Q: What does TASK give for Sn substituting for Ga (site 2 of 2) in Ga3BP4 (space group P-4m2) (1 in 12) (remark: doubtful: the moment doesn't fit the electron count, so bands are partly filled on this k-mesh)?
A: The net spin magnetisation per cell is 0.555 Bohr magnetons and the largest atomic spin magnetic moment is 0.026 Bohr magnetons.

Task: estimate the SCAN+rVV10 result for tetragonal AuAg4Zn4 (space group I4/mmm, #139).
Answer: calculated band-gap energy 0.0 eV

Task: estimate the HISS result for hexagonal Zr2N2Se (space group P63/mmc, #194).
Answer: calculated band-gap energy 1.6 eV

Task: estimate the r2SCAN result for tetragonal Sc3Rh2Al (space group P4/mmm, #123).
Answer: V/N 17 Å³/atom

Task: estimate the PBEsol result for Ta5WC6 (space group C2/m).
Answer: DOS near E_F (about ±0.4 eV) 0.354 states/eV per atom

Task: estimate the r2SCAN result for trigonal Cs2Br2ClF3 (space group P3m1, #156).
Answer: CsBrF2–CsBrCl2 mixing energy (P63/mmc endmembers as reference) 6.270 meV/atom

Task: estimate the HSE06 result for a neutral missing gallium atom (site 1 of 7) in triclinic InGa7As2Sb6 (space group P1, #1) (32-atom simulation cell, with respect to the elemental phases) (remark: doubtful: it includes the strain energy of another functional's geometry).
Answer: defect formation enthalpy ΔH_f 3.0 eV

Q: What does WC give for lanthanum incorporated on the strontium sublattice in monoclinic SrSb2 (space group P21/m, #11) (sublattice concentration 1/8)?
A: The DOS near E_F (about ±0.4 eV) is 0.344 states/eV per atom.

Q: What does HSE06 give for mercury incorporated on the boron sublattice (site 4 of 4) in monoclinic B3Si (space group C2/m, #12) (sublattice concentration 1/48) (remark: doubtful: it includes the strain energy of another functional's geometry)?
A: The substitution energy E_sub is 6.4 eV.

Q: What does optPBE-vdW give for germanium incorporated on the copper sublattice (site 2 of 2) in orthorhombic BaCu3O4 (space group Cmmm, #65) (sublattice concentration 1/12) (remark: doubtful: it includes the strain energy of another functional's geometry)?
A: The substitution energy E_sub is -1.0 eV.

Q: What does PET-OMAD-S (machine-learned potential) give for monoclinic Mg2Zn8Se8TeS (space group C2, #5)?
A: The aggregate shear-wave velocity V_S is 2.196 km s⁻¹ and the Θ_D (elastic) is 256.5 K.

Q: What does HSE06 give for a neutral Co vacancy (next to 4 Co, 4 Ir and 4 Ru) in TaRu3IrCo3 (space group P-4m2) (32-atom cell, from the pure elements) (remark: doubtful: it includes the strain energy of another functional's geometry)?
A: The defect formation enthalpy ΔH_f is 1.3 eV.

Task: estimate the SOGGA result for Mg3RhAg (space group C2/c).
Answer: DOS near E_F (about ±0.4 eV) 0.396 states/eV per atom

Task: estimate the PET-MAD-S 1.6 (machine-learned potential) result for monoclinic Cd4ZnSTe2Se2 (space group C2, #5).
Answer: formation energy from the elements -0.7 eV/atom

Task: estimate the PET-OMat-S (machine-learned potential) result for rhombohedral AgCu3 (space group R-3m, #166).
Answer: lowest ω_opt(Γ) (< 0 if imaginary) 32.95 cm^-1

Task: estimate the mTASK result for the (10-10) surface plane of rhombohedral W6Ag (space group R-3, #148) (film thickness 6.9 Å).
Answer: DOS near E_F (about ±0.2 eV) 0.654 states/eV per atom

Task: estimate the HSE06 result for tantalum incorporated on the hafnium sublattice (site 2 of 2) in orthorhombic TiHf2NbO8 (space group Pmm2, #25) (sublattice concentration 1/4).
Answer: DOS near E_F (about ±0.4 eV) 0.075 states/eV per atom

Q: What does PBEsol give for the (0001) surface plane of hexagonal Co (space group P6/mmm, #191) (film thickness 6.4 Å)?
A: The net magnetization is 1.7 μB per atom.

Q: What does MACE-MPA-0 (machine-learned potential) give for a neutral yttrium interstitial in orthorhombic CaYZn4 (space group Immm, #71) (24-atom simulation cell, with respect to the elemental phases)?
A: The defect formation enthalpy ΔH_f is 2.0 eV.

Q: What does N12 give for InGaAsSb (space group Pmm2)?
A: The calculated energy gap between occupied and unoccupied states is 0.000 eV.

Q: What does HSE06 give for the (001) surface plane of orthorhombic Ti6CrGa5 (space group Immm, #71) (film thickness 12.0 Å) (remark: doubtful: it includes the strain energy of another functional's geometry)?
A: The E_surf is 1.7 J/m2.

Task: estimate the MACE-MPA-0 (machine-learned potential) result for selenium incorporated on the sulfur sublattice in tetragonal PdPt3S4 (space group P42/m, #84) (sublattice concentration 1/16).
Answer: substitution energy E_sub 0.2 eV

Q: What does r2SCAN give for gold incorporated on the nickel sublattice in orthorhombic Zr3CoNiSi3 (space group Amm2, #38) (sublattice concentration 1/6)?
A: The substitution energy E_sub is 1.0 eV.

Task: estimate the HSE06 result for the (010) surface plane of monoclinic MgLa2Pt2Al3 (space group Cm, #8) (film thickness 6.5 Å) (remark: doubtful: it includes the strain energy of another functional's geometry).
Answer: E_surf 1.4 J/m2

Task: estimate the r2SCAN result for Al2PAs (space group P-1).
Answer: DOS near E_F (about ±0.4 eV) 0.167 states/eV per atom

Q: What does HSE06 give for magnesium incorporated on the strontium sublattice in triclinic Ba5Sr4Ca4 (space group P-1, #2) (sublattice concentration 1/8)?
A: The DOS near E_F (about ±0.4 eV) is 1.123 states/eV per atom.

Task: estimate the r2SCAN result for tetragonal Co4ZnAl5 (space group P4/mmm, #123).
Answer: formation energy from the elements -0.4 eV/atom

Q: What does SevenNet-l3i5 (machine-learned potential) give for a neutral missing copper atom in hexagonal Nb2Cu3Al (space group P63/mmc, #194) (36-atom simulation cell, with respect to the elemental phases)?
A: The defect formation enthalpy ΔH_f is 1.2 eV.

Q: What does HSE06 give for neutral antisite yttrium on the strontium sublattice in tetragonal SrLaY2Co (space group P4/mmm, #123) (30-atom simulation cell, with respect to the elemental phases) (remark: doubtful: it includes the strain energy of another functional's geometry)?
A: The defect formation enthalpy ΔH_f is 0.0 eV.

Q: What does rev-vdW-DF2 give for a neutral tantalum interstitial in trigonal NaBa2Ta3O9 (space group P-3m1, #164) (30-atom simulation cell, with respect to the elemental phases) (remark: doubtful: it includes the strain energy of another functional's geometry)?
A: The defect formation enthalpy ΔH_f is 6.6 eV.

Task: estimate the r2SCAN+SOC result for selenium incorporated on the silicon sublattice (site 1 of 7) in 21R-SiC (dopant: Se, 14.3%) (remark: doubtful: the moment doesn't fit the electron count, so bands are partly filled on this k-mesh).
Answer: net spin magnetisation per cell 0.928 Bohr magnetons, largest atomic spin magnetic moment 0.340 Bohr magnetons and magnitude of the largest atomic orbital magnetic moment 0.001 Bohr magnetons

Task: estimate the PBEsol result for orthorhombic Ca6Pd5Ag (space group Cmmm, #65).
Answer: lowest ω_opt(Γ) (< 0 if imaginary) 29.33 cm^-1